DFT results

Compound, Symmetry, Case, Theory, Volume [Å³/atom]
AuMgBi, "P3m1, #156", -, hybrid DFT (HSE06), 24.0
BaGeN2, "P4/nmm, #129", -, SevenNet-0 (machine-learned potential), 15.7
ordered Ga0.375Al0.625As, "P3m1, #156", -, PET-MAD-S 1.6 (machine-learned potential), 22.9
boron monoselenide (BSe), "R-3m, #166", -2% biaxial strain in the (0001) plane, DFT-LDA, 15.3
TaV2W2Mo, Amm2, -, hybrid DFT (HSE06), 15.2
Sn7S5Se2, "R-3m, #166", -, hybrid DFT (HSE06), 25.2
Rh3PtGa2, "P2/m, #10", -, MACE-MPA-0 (machine-learned potential), 14.4
LiAg3Sr4As4, "I-42m, #121", -, DFT (r2SCAN), 24.3